{"formula": "gas-phase reaction Al(MeCp)I2 → AlI2 + MeCp", "xc": "r²SCAN+rVV10//PBE0-D3(BJ)", "remark": "not checked against measurements", "ΔHr(T = 298 K) [kJ mol⁻¹]": 298.1}